Computed values

MgZnSnO4 (Imma) by DFT (PBEsol) → electron effective mass m* 0.22 m_0
GaAlN2 (P3m1), (11-20) surface, 7.9 Å film by HSE06@PBE → VBM depth below vacuum 6.59 eV